Simulation summary

At the SevenNet-0 (machine-learned potential) level, Ag2CdSiSSe3 (Cm, monoclinic) (-1% biaxial strain in the (001) plane) shows a lowest zone-centre optic mode frequency (negative when imaginary) of 30.34 cm^-1.
At the HSE06 level, HfTi2Mo (Immm, orthorhombic) (on the lattice of HfTi2Cr) shows a lowest zone-centre optic mode frequency (negative when imaginary) of 109.0 cm^-1.
According to PET-OMat-S (machine-learned potential), In5AlN3P3 (P3m1, trigonal) (+1.8% shear strain between [0001] and [1-100]) has a lowest zone-centre optic mode frequency (negative when imaginary) of 34.16 cm^-1.
According to PBEsol, MnNi5 (Cmmm) has a lowest zone-centre optic mode frequency (negative when imaginary) of 192.4 cm^-1.
According to PBEsol, carborundum (P3m1, trigonal) (-1.5% uniaxial strain along [11-20]) has a lowest zone-centre optic mode frequency (negative when imaginary) of 161.3 cm^-1.
According to PBEsol, MgTiZnPt (F-43m, cubic) has a lowest zone-centre optic mode frequency (negative when imaginary) of 103.7 cm^-1, an EPC constant λ of 0.448 and a mean free path le of conduction electrons at room temperature of 10.64 nm.
At the PET-OMat-S (machine-learned potential) level, YZn2Ga (Amm2, orthorhombic) shows a lowest zone-centre optic mode frequency (negative when imaginary) of 71.89 cm^-1.
According to optB88-vdW, γ-titanium monoaluminide (P4/mmm, tetragonal) (-1% uniaxial strain along [001]) has a lowest zone-centre optic mode frequency (negative when imaginary) of 261.6 cm^-1.
According to GFN1-xTB (tight binding), V4NbC4 (I4/m, tetragonal) has a lowest zone-centre optic mode frequency (negative when imaginary) of 129.2 cm^-1.
At the r2SCAN level, CuAgZnSiS4 (I-4, tetragonal) shows a lowest zone-centre optic mode frequency (negative when imaginary) of 61.63 cm^-1.
At the r2SCAN level, Cs5F4Cl (C2/m, monoclinic) shows a lowest zone-centre optic mode frequency (negative when imaginary) of 34.19 cm^-1, a mean electronic dielectric constant ε∞ of 2.309 and a mean long-wavelength refractive index of 1.520.
At the HSE06 level, CaPdRuSi2 (I-4m2) shows a lowest zone-centre optic mode frequency (negative when imaginary) of 165.4 cm^-1.